Crystal  System  Functional  Remark  Result
reaction CHFI<sub>2</sub>(g) + e⁻ → CHI<sub>2</sub>⁺(g) + F(g) + 2e⁻  -  PBE0-D3(BJ)//ωB97X-D3(BJ)  -  reaction threshold energy from thermochemistry at 0 K 12.14 eV
a-InGaZnO (In:Ga:Zn = 3:1:1)  O atom (of those within 4 Å) whose 1s level changes most at an O vacancy (charge 0)  r2SCAN with a full core hole  such values missed their lab check; a learned potential made the glass; some sites may ionize in a larger cell; some sites include a lasting rearrangement of the glass  O K-edge XAS onset energy averaged over 16 sites (at a cross section of 0.25 Mb, broadened by 1 eV, aligned to the experimental ZnO peak) 531.75 eV; minimum O K-edge absorption onset over 16 sites (cross-section threshold 0.25 Mb, 1 eV broadening, calibrated to the measured ZnO peak) 530.22 eV; upper end of the range of oxygen K-edge onsets across 16 sites (defined at 0.25 Mb, 1 eV spectral broadening, energy axis calibrated with the measured ZnO peak) 532.52 eV; 1σ spread in the O K-edge onset energy across 16 sites 0.60 eV; mean O K-edge NEXAFS onset of the 3 sites having 3 In as bonded neighbours (threshold of 0.25 Mb, spectra broadened by 1 eV and calibrated to the experimental peak of ZnO) 530.78 eV; O K-edge XANES onset at 0.25 Mb (mean of the 3 sites with 3 In and 1 Ga nearest neighbours, broadened by 1 eV, energy scale aligned to the measured ZnO peak) 531.78 eV
wet-etch step in which aqueous HF and H<sub>3</sub>O⁺ together break the Ge-O bond of the SiGe oxide model GeF<sub>3</sub>-OSiH<sub>3</sub>  3 more waters included explicitly, 1 mol dm⁻³ etchant with its components already associated, proceeds associatively  ωB97M-V/SMD//B3LYP-D4  this method missed its lab check  electronic energy change on forming the reactant complex from the isolated reactants -19.7 kJ mol⁻¹; electronic energy of adduct IM1 with respect to the separated reactants -88.9 kJ mol⁻¹; electronic energy of the second transition state relative to the separated reactants (Ge-O forms and H transfer) -66.4 kJ/mol; ΔE<sub>el</sub>(separated reactants → adduct IM2) -102.8 kJ mol⁻¹; electronic energy change from the separated reactants to transition state 3 (hydrogen transfer) -101.5 kJ mol⁻¹; ΔE(IM3, adduct) relative to separated reactants -111.1 kJ mol⁻¹
V_O near the Al<sub>2</sub>O<sub>3</sub>/4H-SiC(0001) interface  4.3 Å into the amorphous Al2O3 from interface 2, the C face, (000-1), of 4H-SiC against Al2O3, at a site bonded to 3 Al, Fermi level at the VBM of 4H-SiC, against O2 molecules  DFT-r2SCAN  one site in one model; not checked against measurements  E<sub>form</sub>(q = +1) 4.60 eV; E<sub>form</sub>(q = 0) 5.74 eV